Simulation summary

formula, symmetry, system, functional, heat of solution of Ca [eV], heat of solution of Ca at saturation [eV], change of volume by one atom of Ca [Å³]
Mo3Si4, I4/mmm, dilute Ca solute, DFT-PBEsol, 2.62, 3.03, 10.8
MoSi, P4/nmm, dilute Ca solute, DFT-r2SCAN, 3.24, 3.90, 11.7